Simulation summary

monoclinic ZrO₂, N-Ti pair (N_{O}–Ti_{Zr}) / HSE06 hybrid DFT / binding energy (positive if they attract) (Fermi level at mid-gap) 0.11 eV / binding energy (positive if they attract) (Fermi level at the conduction band's bottom) -0.37 eV / binding energy (positive if they attract) (between neutral defects) 0.31 eV
alpha-quartz SiO2 (P3221), C on Si's site next to N on O's site / PBE0 / binding energy (positive if they attract) (C_Si(0) + N_O(0) → C_Si–N_O(0)) 0.84 eV / binding energy (positive if they attract) (C_Si(0) + N_O(-1) → C_Si–N_O(-1)) 0.63 eV
monoclinic HfO₂, C-Ta pair (C_{O}–Ta_{Hf}) / PBE0 / binding energy (positive if they attract) (C_O(+3) + Ta_Hf(+1) → C_O–Ta_Hf(+4)) -0.42 eV / binding energy (positive if they attract) (C_O(+2) + Ta_Hf(+1) → C_O–Ta_Hf(+3)) 0.10 eV / binding energy (positive if they attract) (C_O(+1) + Ta_Hf(+1) → C_O–Ta_Hf(+2)) 0.38 eV / binding energy (positive if they attract) (C_O(-2) + Ta_Hf(+1) → C_O–Ta_Hf(-1)) 1.35 eV / binding energy (positive if they attract) (C_O(-2) + Ta_Hf(0) → C_O–Ta_Hf(-2)) 0.37 eV
diamond cubic Si (Fd-3m), Bi on Si's site next to N on Si's site / HSE06 hybrid DFT / binding energy (positive if they attract) (Fermi level at the valence band's top) 0.37 eV / binding energy (positive if they attract) (Fermi level at mid-gap) 1.41 eV / binding energy (positive if they attract) (Fermi level at the conduction band's bottom) 1.72 eV / binding energy (positive if they attract) (between neutral defects) 1.94 eV
theta-Al₂O₃, Mg-vacancy pair (Mg_{Al}–Va_{Al}) / HSE06 hybrid DFT (remark: Mg_Al–v_Al(+2) can rearrange into a lower defect; the host may rearrange around Mg_Al–v_Al(+2); Mg_Al–v_Al can rearrange into a lower defect; v_Al(+2) can rearrange into a lower defect; the host may rearrange around v_Al(+2)) / binding energy (positive if they attract) (Fermi level at the valence band's top) 0.59 eV
HfZrO₄ (Pc), Al-Mg pair (Al_{Zr}–Mg_{Hf}), modeled as an ordered alloy / HSE06 hybrid DFT (remark: the host may rearrange around Al_Zr–Mg_Hf(0); Al_Zr–Mg_Hf can rearrange into a lower defect; the host may rearrange around Mg_Hf(0)) / binding energy (positive if they attract) (between neutral defects) 1.34 eV
wurtzite AlN, C-C pair (C_{N}–C_{N}) / HSE06 hybrid DFT (remark: C_N–C_N(+4) may not be converged; C_N(+5) may not be converged) / binding energy (positive if they attract) (Fermi level at the valence band's top) 2.19 eV
wurtzite ZnO (P63mc), vacancy of Zn next to a vacancy of Zn / HSE06 hybrid DFT (remark: the host may rearrange around v_Zn–v_Zn(-1)) / binding energy (positive if they attract) (v_Zn(-1) + v_Zn(0) → v_Zn–v_Zn(-1)) 1.42 eV
beta-Ga2O3 (C2/m), N on O's site next to Si on Ga's site / HSE06 hybrid DFT (remark: the host may rearrange around N_O–Si_Ga(+6); N_O–Si_Ga(+6) may not be converged) / binding energy (positive if they attract) (Fermi level at the host's own trapped hole's level) -1.36 eV
bixbyite In2O3 (Ia-3), Sn on In's site next to interstitial H / HSE06 hybrid DFT / binding energy (positive if they attract) (Sn_In(+1) + H_i(+1) → Sn_In–H_i(+2)) -0.31 eV
C (Fd3̄m), Al-S pair (Al_{C}–S_{C}) / HSE06 hybrid DFT / binding energy (positive if they attract) (Al_C(-1) + S_C(+2) → Al_C–S_C(+1)) 2.57 eV / binding energy (positive if they attract) (Al_C(-1) + S_C(+1) → Al_C–S_C(0)) 1.08 eV / binding energy (positive if they attract) (Al_C(-1) + S_C(0) → Al_C–S_C(-1)) 0.37 eV
4H-SiC, Ti-vacancy pair (Ti_{Si}–Va_{Si}) / HSE06 hybrid DFT (remark: Ti_Si–v_Si(-4) may not be converged; Ti_Si–v_Si can rearrange into a lower defect; v_Si can rearrange into a lower defect) / binding energy (positive if they attract) (Ti_Si(-1) + v_Si(-3) → Ti_Si–v_Si(-4)) 0.53 eV